Computed values

crystal & symmetry & experiment & theory & result \\
\hline
HgO & #76 & HgO (Pnma): band gap 2.2 eV & HSE06 with spin-orbit coupling & band gap with spin-orbit coupling in HSE06 2.69 eV; spin splitting at the valence edge in HSE06 0.000 meV; linear coefficient of the valence edge's spin splitting in HSE06 0.02 eV Å; share of Rashba's pattern in the valence edge's spins in HSE06 0.00 %; spin splitting at the conduction edge in HSE06 5 meV; linear coefficient of the conduction edge's spin splitting in HSE06 0.20 eV Å \\
Bi2SiO5 & Cmc21 & - & HSE06 with spin-orbit coupling & band gap with spin-orbit coupling in HSE06 3.68 eV; spin splitting at the valence edge in HSE06 0.000 meV; linear coefficient of the valence edge's spin splitting in HSE06 0.07 eV Å; share of Rashba's pattern in the valence edge's spins in HSE06 83 %; share of the valence edge's spins on one axis in HSE06 87 %; overall share of the valence edge's spins on one axis in HSE06 87 % \\
ordered KCdW$_{0.75}$Mo$_{0.25}$Te$_2$Cl$_3$ & #146 & - & HSE06 with spin-orbit coupling & band gap with spin-orbit coupling in HSE06 1.18 eV; spin splitting at the valence edge in HSE06 539 meV; spin splitting at the conduction edge in HSE06 2 meV; valley splitting of the valence edge in HSE06 539 meV; excess of the least direct gap over the band gap with spin-orbit coupling in HSE06 0.00 eV \\
RuPoSe & #29 & - & HSE06 with spin-orbit coupling & band gap with spin-orbit coupling in HSE06 0.46 eV; spin splitting at the valence edge in HSE06 280 meV; spin splitting at the conduction edge in HSE06 11 meV; linear coefficient of the conduction edge's spin splitting in HSE06 0.38 eV Å; share of Rashba's pattern in the conduction edge's spins in HSE06 0.00 %; share of the conduction edge's spins on one axis in HSE06 53 % \\
PbBiAsS & #160 & - & HSE06 with spin-orbit coupling & band gap with spin-orbit coupling in HSE06 0.00 eV \\
OsAlP & #41 & - & HSE06 with spin-orbit coupling & band gap with spin-orbit coupling in HSE06 1.14 eV; spin splitting at the valence edge in HSE06 205 meV; linear coefficient of the valence edge's spin splitting in HSE06 1.40 eV Å; share of Rashba's pattern in the valence edge's spins in HSE06 50 %; share of the valence edge's spins on one axis in HSE06 100 %; overall share of the valence edge's spins on one axis in HSE06 100 % \\